Calculated properties

| Formula | Method | W_sep [J m-2] | Shortest nearest-neighbour distance across the interface [Å] | Contact potential [eV] |
|---|---|---|---|---|
| Ti₂O(0001) [P3̄m1] grown on ScPd₃(111) [Pm3̄m], fit 3 | r2SCAN+rVV10 | 4.78 | 2.68 | 0.217 |